Simulation summary

- reaction MoO2Br2(g) + 2/3 NH3(g) → Mo(s) + 1/3 N2(g) + O2(g) + 2 HBr(g): RPBE//rev-vdW-DF2 (remark: this method missed its lab check, putting depositions too far uphill) reaction energy from total electronic energies 6.14 eV, Gibbs free energy of reaction at 200 °C and 1 bar partial pressure of each gas 4.88 eV, Gibbs free energy of reaction at 300 °C and 1 bar partial pressure of each gas 4.67 eV, Gibbs free energy of reaction at 400 °C and 1 bar partial pressure of each gas 4.46 eV
- the reaction Rh(hfac)(CO)2(g) + 7/4 O2(g) → Rh(s) + 5/2 CF2O(g) + 1/2 CO2(g) + 4 CO(g) + HF(g), hfac: hexafluoroacetylacetonate: optB88-vdW//rev-vdW-DF2 (remark: this method missed its lab check, putting depositions too far uphill) reaction energy from total electronic energies -3.76 eV, Gibbs free energy of reaction at 200 °C and 1 bar partial pressure of each gas -8.06 eV, Gibbs free energy of reaction at 300 °C and 1 bar partial pressure of each gas -8.88 eV, Gibbs free energy of reaction at 400 °C and 1 bar partial pressure of each gas -9.70 eV